crystal & case & method & remark & smallest-magnitude principal value of the ⁶⁹Ga hyperfine tensor [MHz] & intermediate-magnitude principal value of the ⁶⁹Ga hyperfine tensor [MHz] & largest-magnitude principal value of the ⁶⁹Ga hyperfine tensor [MHz] \\
\hline
GaN & interstitial N (N$_{\mathrm{i}}$), charge 0, spin 1/2, about Cs symmetry, nucleus: Ga with 4 N at 1.97 to 2.07 Å, 3.41 Å from the atom with the most spin & HSE06 & the isotropic part lacks core polarization & -13.3 & -13.4 & -13.4 \\